According to r²SCAN with HSE06 band edges, Bi on Sn's site in rutile SnO2 in P42/mnm (in the growth that favours it most) has a formation energy ΔE_f with the Fermi level at the center of the bandgap of 0.75 eV. According to r²SCAN with HSE06 band edges, Ruᵢ in zinc-blende GaAs in F4̄3m, no. 216 (Δμ at the growth limit of lowest defect ΔH_f) has a formation energy ΔE_f with the Fermi level at the center of the bandgap of 3.52 eV. At the r²SCAN with HSE06 band edges level, Hᵢ in Hg₂P₃Cl in C2/c, no. 15 (Δμ at the growth limit of lowest defect ΔH_f) shows a formation energy ΔE_f with the Fermi level at the center of the bandgap of 0.99 eV. According to r²SCAN with HSE06 band edges, Oᵢ in ScAu₃O₆ in P1̄, no. 2 (in equilibrium with the host's decomposition products) (remark: further charges may be stable) has a formation energy ΔE_f with the Fermi level at the center of the bandgap of 2.01 eV.